Calculated properties

SevenNet-0 (machine-learned potential) predicts that BaPbZr2O6 in Pmm2 (-1.5% (001) biaxial strain) has a volume per atom of 15.2 Å³/atom. PET-MAD-S 1.6+D3(BJ) (machine-learned potential) gives HfSSe in P-3m1 a volume per atom of 23.7 Å³/atom.